TlCsP$_{2}$S$_{6}$ (100) [#44], slab thickness = 10.6 Å; PET-OMat-S (machine-learned potential); surface energy 0.06 J/m²
NiCoSi$_{2}$ (110) [#123], slab thickness = 9.8 Å; PBEsol; surface energy 1.02 J/m²
MoTiSi$_{2}$ (100) [#31], slab thickness = 5.9 Å; PBEsol (remark: doubtful: it includes the strain energy of another functional's geometry); surface energy 2.12 J/m²
GaSc$_{2}$N$_{3}$ (001) [#139], slab thickness = 13.2 Å; PBEsol; surface energy 1.07 J/m²
CaBi2 [Cmcm], (001) surface, 11.3 Å film; PBE+D3(BJ) (remark: doubtful: it includes the strain energy of another functional's geometry); surface energy 0.81 J/m²
BiNaS$_{2}$ (010) [#43], slab thickness = 8.7 Å; PET-MAD-S 1.6 (machine-learned potential); surface energy 0.30 J/m²
FeMgF$_{4}$ (100) [#65], slab thickness = 10.0 Å; PBEsol; surface energy 0.57 J/m²
YHg [Pm-3m], (110) surface, 7.8 Å film; PET-MAD-S 1.6 (machine-learned potential); surface energy 1.06 J/m²
RuO$_{2}$ (100) [#136], slab thickness = 4.5 Å; PBEsol; surface energy 1.71 J/m²
rutile-type WO$_{2}$ (100), slab thickness = 5.0 Å; PBEsol; surface energy 2.13 J/m²
Cu$_{4}$Ni (10$\bar{1}$1) [#166], slab thickness = 6.5 Å; MACE-MPA-0 (machine-learned potential); surface energy 1.64 J/m²
GeSi$_{3}$C$_{3}$Sn (11$\bar{2}$0) [#156], slab thickness = 8.4 Å; PET-OMat-S (machine-learned potential); surface energy 0.85 J/m²
RbCsSiBrI$_{5}$ (010) [#44], slab thickness = 7.9 Å; MS2 (remark: doubtful: it includes the strain energy of another functional's geometry); surface energy 0.08 J/m²
Cd2HgSTe2 [Imm2], (010) surface, 8.9 Å film; LDA; surface energy 0.31 J/m²
antifluorite K$_{2}$Te (111), slab thickness = 9.5 Å; PBEsol (remark: doubtful: it includes the strain energy of another functional's geometry); surface energy 0.15 J/m²
L12 Pd$_{3}$La (111), slab thickness = 9.8 Å; r2SCAN; surface energy 1.21 J/m²